DFT results

We ran CHGNet 0.3.0 (machine-learned potential) on CsSnF3 in Pm-3m and found that its K<sub>0</sub> is 29 GPa.
When BaPbZr<sub>2</sub>O<sub>6</sub> in No. 25 is calculated with SevenNet-0 (machine-learned potential), the K<sub>0</sub> is 128 GPa.
When ZrV2N3 in I4/mmm is calculated with MACE-MPA-0 (machine-learned potential) (remark: doubtful: the cell is unstable against strain in DFT), the K<sub>0</sub> is 212 GPa.
When V<sub>2</sub>WTiO<sub>8</sub> in No. 6 is calculated with SevenNet-l3i5 (machine-learned potential), the K<sub>0</sub> is 188 GPa.